| Compound | Symmetry | Theory | Bulk modulus B [GPa] | measured |
|---|---|---|---|---|
| Tl2Cd3Te4 | C2/c | r²SCAN+rVV10 | 26 | - |
| Y2W2O7 | C2/m | r²SCAN+U | 194 | - |
| NiAs-type iron(II) sulfide | P63/mmc | r²SCAN+rVV10 | 104 | bulk modulus = 54.3 GPa (FeS V (HPP), 1000 K, high-pressure phase, EOS fit extrapolated to 0.1 MPa, K' fixed at 4, X-ray diffraction compression) |
| potassium lithium manganese hydride (K2LiMnH6) | Fm-3m | DFT-r2SCAN | 30 | - |
| Pb2TcO4 | P42/mbc | DFT-r2SCAN | 59 | - |
| Fe5B2Sb | I4/mcm | DFT-r2SCAN | 137 | - |
| LiNi5CoO8 | Immm | r²SCAN+U | 176 | - |
| titanium nickel germanide (TiNiGe) | R3m | DFT-r2SCAN | 158 | - |
| tungsten molybdenum nitride (W2MoN6) | R32 | DFT-r2SCAN | 367 | - |
| Ca4Nd4Cu3Al2O16 | I4/mmm | DFT-r2SCAN | 159 | - |
| Zr2TiMo4CrN3 | P4/mmm | DFT-r2SCAN | 236 | - |
| LaPdCu2 | Pnma | r²SCAN+rVV10 | 97 | - |